DFT results

crystal; space group; case; theory; remark; result
bare Co(0001); -; ordered monolayer of the phosphonic acid C4H11O3P (R-PO(OH)2 → RPO3* + H2, R = butyl), 4.76 molecules per nm², 1 per cell; rev-vdW-DF2; "not checked against measurements; uncertain by about 0.2 μB"; change in slab spin moment due to the molecular overlayer (ferromagnetic state) 0.6 μB per molecule
4H-SiC; P63mc; P on Si's site next to a vacancy of Si, 4H polytype, charge -1, spin 1, on the hexagonal site of Si and the quasi-cubic site of Si, about Cs symmetry, nucleus: P with 4 C at 1.69 to 1.86 Å, part of the defect, 3.73 Å from the atom with the most spin; DD-PBE0 on HSE06 geometries; the isotropic part lacks core polarization; "A_iso(³¹P) -1.48 MHz; b(³¹P) (A∥ = a + 2b) 0.49 MHz"
H-passivated GaN(0001), except at the reaction site; -; reaction GaCH3(g) + NH2* → NH(GaH(CH3))* (insertion in a surface bond) at a surface Ga atom, 0.75 ML H coverage, H on an adjacent Ga, 1.05 nm² surface cell; r2SCAN+rVV10; the surface rearranged as it relaxed; "ZPE shift of the forward reaction barrier, from the adsorbed state -0.17 eV; ZPE correction to the apparent activation barrier, measured from the separated reactants -0.06 eV; ZPE contribution to the adsorption energy of the precursor state before reaction 0.10 eV; zero-point energy correction to the reaction energy from the separated reactants to the product -0.03 eV"
clean C54-TiSi2(001); -; "C atom (bonded to H, 2 C and Mg; one of 6 alike) of intact adsorbed MgCp2, adsorbed at a surface density of 0.64 × 10¹⁴ per cm²"; r2SCAN ΔSCF on r2SCAN+rVV10 geometries; "not checked against measurements; the thin slab distorts; the surface is metastable, as it has a lower form; partly dissociated, with a bond stretched by over 18%"; initial-state part of the C 1s shift (relative to C bonded to H, 2 C and Mg in gaseous MgCp2, after adding the adsorbate-free surface's work function) 0.38 eV